First-principles data

Formula, Symmetry, System, Method, Remark, Result
slab of Ge(110) whose top-layer atoms are each capped with one H, -, "etch step (*Ge)(*GeH)Ge(OH)2 + HF(g) → (*Ge)GeF(OH)2 + *GeH2 (HF breaking the Ge-Ge chain bond; once the site has reacted with 1 H2O), simulation cell of 1.36 nm²", transition-state theory on RPBE//r2SCAN+rVV10, r2SCAN+rVV10 missed its lab check on barriers; a higher saddle may lie on the way, "base-10 logarithm of the reaction rate in s⁻¹ per unoccupied site, starting from the gaseous reactant at 1 Torr and 25 °C -21.4; base-10 logarithm of the reaction rate in s⁻¹ per unoccupied site, starting from the gaseous reactant at 1 Torr and 250 °C -11.0; base-10 logarithm of the reaction rate in s⁻¹ per unoccupied site, starting from the gaseous reactant at 1 Torr and 600 °C -5.4; log base 10 of the per-second reaction rate constant of the adsorbed species at 25 °C -15.9; log base 10 of the per-second reaction rate constant of the adsorbed species at 250 °C -3.7"
alpha-quartz SiO2, -, "P substituting for Si neighboring a Si vacancy (P_Si–V_Si), net spin moment: 1 μB for charge 0, 0 μB for charge -1, metastable defect configuration for charge -1", DD-r2SCAN, such values missed their lab check, "reorganisation energy λ for q = 0, starting at the q = -1 equilibrium geometry 2.23 eV; reorganisation energy λ for q = -1, starting at the q = 0 equilibrium geometry 2.36 eV"
amorphous HfO2 with a surface fluorine density of 6.7 nm⁻², -, "F atom (bonded to W; one of 3 alike) of intact adsorbed WF6, surface concentration Γ = 0.84 nm⁻²", r2SCAN+rVV10, "one small patch, and a learned potential made the glass; the surface is metastable, as it has a lower form; a bond of the surface opens", bonded F–W distance 1.84 Å; perpendicular height above the outermost heavy atom of the adsorbate-free substrate 0.4 Å
ordered Hf0.5Zr0.5O2, "Pc, no. 7", "W substituting for Hf neighboring interstitial H (W_Hf–H_i), polar orthorhombic phase, Hf and Zr in alternate (001) planes, charge +1, spin 1, about C1 symmetry, nucleus: Hf with 7 O at 2.04 to 2.24 Å, 3.42 Å from the atom with the most spin", hybrid DFT (HSE06), hardly checked against measurements for such a metal; the isotropic part lacks core polarization, ¹⁷⁷Hf HFC principal value Aii (lowest in magnitude) 8.49 MHz; ¹⁷⁷Hf principal hyperfine coupling constant (middle by magnitude) 8.98 MHz; largest-magnitude principal value of the ¹⁷⁷Hf hyperfine tensor 9.98 MHz
ordered Ga0.5Al0.5Sb, "P-4m2, no. 115", "interstitial Si (Si_i), alloy with an ordered atomic arrangement", DD-RSH-CAM, "a lower state may be missing; spin-orbit coupling matters here, and is left out; a charge may not be stable; this method missed its lab check", ε(1-/0) − Ev 1.03 eV; Ec − ε(1-/0) 0.13 eV; ε(2-/1-) − Ev 1.12 eV; Ec − ε(2-/1-) 0.04 eV
adsorbate-free Pd(111) surface, -, "ordered monolayer of the carboxylic acid C11H5F17O2 (R-COOH → RCOO* + ½ H2, R = 1H,1H,2H,2H-perfluorodecyl), 3.81 molecules/nm², 1 per cell", rev-vdW-DF2, this kind of calculation missed its lab check; r2SCAN+rVV10's magnetism here may be an artefact; such tilts were far too large, chain tilt angle from the surface normal 30 °
Rh at the (10-12)[1-210] symmetric tilt grain boundary in hcp Ru, -, one solute atom per 0.69 nm², DFT (PBEsol), the same calculation in r2SCAN missed its lab check, "lowest segregation energy, referenced to a substitutional site in bulk Ru (negative values favour segregation) -0.08 eV"
amorphous Ga2O3, -, "O atom (bonded to 3 Ga; 2.89 Å from the defect) at an O vacancy (charge +2; the missing O was bonded to 3 Ga; nearest metals Ga at 2.3 Å, Ga at 2.3 Å, Ga at 2.5 Å, Ga at 3.1 Å and Ga at 3.1 Å)", LAK on r2SCAN geometries, such values missed their lab check; a learned potential made the glass, C_Q (e²qQ/h) of ¹⁷O 5.40 MHz
"(10-10) surface of AlN, capped with one F per top-layer Al and one H per top-layer N, after removal of 1.1 N per nm² with 3 F put in place of each", -, "removal of one surface atom as AlF3(g), surface area of 0.93 nm² per cell", RPBE//r2SCAN+rVV10, "not checked against measurements; a rebuilt layer, which a real surface needn't reach; an upper bound", "lowest removal energy found among the sites, with any ligands supplied by the surface 0.83 eV"
wurtzite GaN, -, "S substituting for N neighboring a Ga vacancy (S_N–V_Ga), net magnetization 1 μB (q = -1), 0 μB (q = -2)", HISS, such values missed their lab check, "luminescence band width at 0 K for capture of an electron by the defect with charge -1 0.45 eV; PL FWHM (0 K, hole capture, initial charge -2) 0.44 eV"
theta-Al2O3, "C2/m, no. 12", "Y substituting for Al neighboring an Al vacancy (Y_Al–V_Al), lowest-energy structure on the migration pathway", DFT (r2SCAN), a rival form or path lies close; not checked against measurements, relaxation volume in charge state -3 with the Fermi level at the valence band maximum 11.9 Å³; defect relaxation volume in charge state -3 at EF = E_CBM -9.7 Å³
clean (110)-oriented GaAs surface, -, "reaction As4(g) → As4* (adsorption of a growth species), A = 1.35 nm² per surface cell", ωB97M-V//r2SCAN+rVV10, not checked against measurements, E_ads (negative for exothermic adsorption) -0.75 eV
substitutional Sn on the W site in amorphous W36Si14N50, -, avg. over sites, RPBE on r2SCAN geometries, not checked against measurements; a learned potential made the glass; only 1 site gave a value; sites were chosen for an easy hop of the host's atom, binding energy to a neighboring W vacancy (positive = attractive) 0.36 eV; relative activation energy for vacancy hopping vs W (barrier difference less binding) -0.61 eV
amorphous In-Ga-Zn oxide (In:Ga:Zn = 5:1:3), -, "O atom (bonded to 2 In and 1 Zn; 3.90 Å from the defect) at an O vacancy (charge 0; the missing O was bonded to 1 In, 1 Ga and 1 Zn; nearest metals Ga at 1.4 Å, Zn at 1.6 Å, In at 2.1 Å, Zn at 3.3 Å and Zn at 3.4 Å)", LAK on r2SCAN geometries, such values missed their lab check; a learned potential made the glass, C_Q (e²qQ/h) of ¹⁷O 3.78 MHz
a Ga vacancy near the interface of pseudomorphic Al0.25Ga0.75N on GaN(0001), -, "1.6 Å into the Al0.25Ga0.75N from interface 1, the Ga face, (0001), of GaN against Al0.25Ga0.75N, at a site bonded to 4 N", hybrid DFT (HSE06), one site in one model; a metastable level; the defect moves or rebonds away from this site; this method missed its lab check, "Et − Ev (+3/+2), GaN 1.00 eV; EC − Et (+3/+2, GaN) 2.21 eV; Et − Ev (+3/+2), Al0.25Ga0.75N 1.20 eV; EC − Et (+3/+2, Al0.25Ga0.75N) 2.51 eV"
bimolecular gas-phase exchange HfHI3 + BH3 → HfH2I2 + BH2I, -, -, PW6B95-D3(BJ)//ωB97X-D3(BJ), not checked against measurements, reaction enthalpy ΔHr (298 K) 125.9 kJ/mol